DFT results

The etch step (*Si)2(*SiH)SiBr + H2O(g) → (*Si)2SiBr(OH) + *SiH2 (H2O breaking the Si-Si dimer bond) on hydrogen-passivated Si(100)-2×1 surface with one hydrogen atom on each dimer atom (periodic slab with a lateral area of 1.18 nm²) was studied in rev-vdW-DF2//r²SCAN+rVV10 (remark: not checked against measurements), where its adsorption energy before reaction (negative if bound) equals -0.26 eV and its reaction energy (from the separated reactants to the product) equals -0.69 eV.
The reaction O-HfBr3* + H2S → O-HfBr2(SH)* + HBr (co-reactant's ligand exchange; following O-H* + HfBr4 → O-HfBr3* + HBr; the grafted Hf is bonded to one O and one OH of the surface) on hydroxylated α-cristobalite SiO₂(101) with 4.9 single silanols per nm² (1.63 nm² slab cell) was studied in ωB97M-V//r²SCAN+rVV10 (remark: not checked against measurements), where its adsorption energy before reaction (negative if bound) equals -0.51 eV, its reaction energy (from the separated reactants to the separated products) equals 0.70 eV, its reaction energy (from the separated reactants to the separated products, at the best site found) equals 0.63 eV, its reaction energy (from the separated reactants to the adsorbed products, before desorption) equals 0.45 eV and its desorption energy of the gaseous product equals 0.25 eV.